Computed values

PBEsol predicts that Li2TaNbO6 (Amm2) (+4.5% biaxial strain in the (100) plane, other dimensions held) (remark: doubtful) has an electron band mass of 3.02 m_0.
Stillinger-Weber (force field) gives Hg4Zn4S7Se (P3m1) (-3% [0001] uniaxial strain) (remark: without LO-TO splitting) a highest Γ-point phonon frequency of 469 cm^-1.
HSE06@PBE predicts that a two-dimensional structure of ordered W0.5Mo0.5S2 (ε = +3.2% along the shortest lattice translation, zero transverse strain) has an E_vac − E_VBM of 5.99 eV.
SCAN gives VPtS4 (P2/m) (at 6 GPa) a DOS near EF (about ±0.2 eV) of 0.432 states/eV per atom, a spin polarisation of the electronic states near the Fermi level of 57.85 % and a maximum local spin moment of 1.342 μB.
PBE0 gives SnTi2O6 (C222) a theoretical min. direct gap of 5.808 eV.
PBEsol predicts that Ta5NbN6 (Cm) (+2% uniaxial strain along [100]) (remark: doubtful) has a DOS near EF (about ±0.4 eV) of 0.116 states/eV per atom.
LDA predicts that Al3P2As (P3m1) has a lowest optical phonon frequency at Γ (imaginary shown as negative) of 78.23 cm^-1.
PBE predicts that Ru3CoNi8 (Pmmm) has a magnetic moment of 0.34 Bohr magnetons per atom.
TPSS gives LaBiAl2O6 (R32) a theoretical bandgap of 2.77 eV.
PBEsol predicts that Ta3CN2 (Amm2) (biaxial ε∥ = -1.2%, (001) plane) has a DOS near EF (about ±0.2 eV) of 0.212 states/eV per atom, an energy relative to the unstrained structure of 6.828 meV/atom and an average in-plane stress (tensile positive) of -7.875 GPa.
PBEsol gives In2NSb (R3m) (+1.5% [11-20] uniaxial strain) (remark: doubtful) a Fermi-surface average of vF of 5.172 10⁵ m/s.
PBEsol gives Co2PtCu4 (R3m) ((0001)-plane biaxial strain: -3.6%, cell clamped out of plane) a magnetic moment of 0.46 Bohr magnetons per atom.
PBE gives InSc2Al3N6 (Amm2) (remark: doubtful: it includes the strain energy of another functional's geometry) a formation energy of -1.04 eV per atom.
WC+SOC predicts that VGe2 (I4/mmm) (under 3 GPa pressure) has a DOS near EF (about ±0.2 eV) of 0.421 states/eV per atom and a Fermi-surface average of vF of 4.867 10⁵ m/s.
PBEsol predicts that SrPbO3 (Pm-3m) has a ρ of 7.562 g/cm^3, a mean nearest-neighbour distance of 2.286 Å, an a-axis lattice constant of 4.222 Å and an average distance from the Pb site to its 6 nearest neighbors of 2.111 Å. When SrPbO3 (perovskite, Pnma) is measured, the density is 7.828 g/cm³ (from unit-cell volume).
PBE+D3(BJ) gives a two-dimensional structure of InS an E_vac − E_VBM of 6.55 eV.